Crystal & Symmetry & System & Method & Remark & net magnetization [μ_B/atom] & observed \\
\hline
FeSbV & P6$_3$/mmc, No. 194 & +1.5% [1$\bar{1}$00] uniaxial strain & GGA-PBEsol & doubtful & 0.16 & - \\
B$_3$CCo$_8$ & P422, No. 89 & - & PBEsol+SOC & - & 0.58 & - \\
MnO$_6$SnSr$_2$ & I4/m, No. 87 & +2.4% (001) biaxial strain, out-of-plane dimension fixed & r²SCAN & - & 0.30 & - \\
MnNi2Ga & P4/mmm & - & BLYP & - & 1.10 & MnNi2Ga (Fm-3m): saturation moment per atom 1 μB (bulk samples) \\
Fe3CoB2 & Fmm2 & - & GGA-PBEsol & - & 0.99 & - \\
AlFeMn$_2$ & P4/mmm, No. 123 & - & HSE & doubtful: it relaxed to a cell whose proportions differ from the given one's by over 8% & 2.67 & - \\
MnNi$_5$ & Cmmm, No. 65 & lattice fixed to that of TaNi$_5$ & GGA-PBEsol & - & 1.05 & - \\
MoSe$_4$V & P$\bar{6}$m2, No. 187 & - & SCAN & - & 0.17 & - \\
Co$_5$IrNi$_3$ & P31m, No. 157 & - & TASK & - & 1.38 & - \\
Co$_2$Si & P$\bar{6}$2m, No. 189 & - & r2SCAN+rVV10 & - & 0.68 & - \\
Ag$_4$ScTi & P4/mmm, No. 123 & - & HSE & - & 0.14 & - \\
Ca$_2$FeO$_3$ & P$\bar{3}$m1, No. 164 & - & GGA-PBEsol & - & 0.67 & - \\
CoMnO$_3$ & R3, No. 146 & - & rVV10+U & doubtful: the result may owe much to the strain of another method's geometry & 0.77 & CoMnO3 (ilmenite, R-3): saturation moment per atom 0.144 μB (extrapolated to 0 K and infinite field) \\
FeNSc$_3$ & Pm$\bar{3}$m, No. 221 & - & SCAN & doubtful & 0.17 & - \\
CuNi2Co3 & P4/mmm & on the lattice of PtNi2Co3 & HSE & doubtful: the cell isn't fully relaxed & 1.30 & - \\
CaCrMnP2 & I-4m2 & +3% biaxial strain in the (100) plane, other dimensions held & BLYP & - & 0.62 & - \\
Fr2MnI2Cl4 & I4/mmm & +1% biaxial strain in the (001) plane, other dimensions held & r²SCAN & - & 0.33 & - \\
MoSi5Sn6 & P3m1 & - & WC & - & 0.17 & - \\
Ba$_2$CrO$_5$SSb & I4mm, No. 107 & - & r²SCAN & - & 0.30 & - \\
Sc2TiGaO & P4/mmm & - & DFT-LDA & - & 0.00 & - \\
NiO$_3$Sn & R$\bar{3}$, No. 148 & - & MGGAC & - & 0.40 & - \\
MnIrTe & F-43m & - & TM & - & 1.33 & - \\
MnRu4Ga3 & R-3m & on the lattice of MnCo4Ga3 & r2SCAN+rVV10 & - & 0.28 & - \\
MgS$_4$V$_2$ & C2/m, No. 12 & lattice fixed to that of MgV$_2$Se$_4$ & r²SCAN & - & 0.57 & - \\